Computed values

| crystal | symmetry | functional | E_f [eV atom⁻¹] |
|---|---|---|---|
| Ga5BN4As2 | P3m1 | r²SCAN | -0.33 |